(101)-oriented alpha-cristobalite SiO2 with 4.9 Q3 Si-OH surface sites per nm², band of the umbrella of CH3 bonded to Si (3 modes per cell) at the reacting site before the step O-SiMe3* + HfCl4 → O-HfCl3* + SiMe3Cl (earlier: SiMe3(NMe2) binds at O-H and loses NMe2 as HNMe2), 1.6 nm² supercell | DFT-PBEsol (remark: not checked against measurements) | out-of-plane IR intensity per cell: 20 km/mol